Simulation summary

Compound  Space group  Functional  Result
Cs$_2$PtI$_4$Br$_2$  I4/mmm  r2SCAN+rVV10  electrons per atom (filled shells, Br 4p) 5.4; band centre from the valence band top (filled shells, Br 4p) -2.29 eV
RbAg$_2$ICl$_6$  P1  r2SCAN+rVV10  electrons per atom (filled shells, Rb 4p) 6.0; band centre from the valence band top (filled shells, Rb 4p) -9.68 eV; electrons per atom (filled shells, Ag 4d) 9.9; band centre from the valence band top (filled shells, Ag 4d) -2.13 eV; electrons per atom (filled shells, I 5p) 4.0; electrons per atom (filled shells, Cl 3p) 5.5
Ni$_6$B$_2$As  Immm  DFT (r2SCAN)  electrons per atom (filled shells, As 4p) 3.7; band centre from the Fermi level (filled shells, As 4p) -6.03 eV
NiHfAsO$_6$  P4$_2$nm  r2SCAN+U  electrons per atom (filled shells, Ni 3d) 8.1; band centre from the valence band top (filled shells, Ni 3d) -3.54 eV; electrons per atom (filled shells, Hf 5d) 1.7; band centre from the valence band top (filled shells, Hf 5d) -3.79 eV; electrons per atom (filled shells, As 4s) 0.6; band centre from the valence band top (filled shells, As 4s) -9.72 eV